Calculated properties

compound	space group	system	expt.	functional	computed band gap [eV]
KY₂CuS₄	Cmcm	under biaxial strain of -1% in the (001) plane	-	PBEsol	0.81
Ca₂BiTaO₆	I4/m	keeping the Pb₂BiTaO₆ lattice	-	HSE06@PBE	3.77
Tl3AsSe2S	Cm	+2.25% biaxial strain in the (001) plane	-	HSE06@PBE	0.75
Sn₂Ga₂S₅	P3̄m1	keeping the Ge₂Ga₂S₅ lattice	unstrained Sn2Ga2S5 (orthorhombic): band gap = 2.14 eV	r2SCAN	0.00